Computed values

clean Pd(111), surface Pd atom (bonded to 9 Pd, and to O of the adsorbate; level with the adsorbate-free surface's top heavy atom; one of 3 alike) beside the adsorbed product of the step H2O → OH* + H* (H2O dissociates at a bond to H), adsorbed at a surface density of 0.95 × 10¹⁴ per cm² by r²SCAN ΔSCF on r²SCAN+rVV10 geometries (remark: the product may have lower forms) -> Pd 3d5/2 binding energy (referenced to the Fermi level, calibrated to one measured line) 334.97 eV, Pd 3d5/2 binding energy shift relative to the substrate peak -0.12 eV, initial-state part of BE(Pd 3d5/2) − BE(substrate Pd 3d5/2) -0.10 eV, relaxation contribution to the Pd 3d5/2 chemical shift with respect to the substrate peak -0.02 eV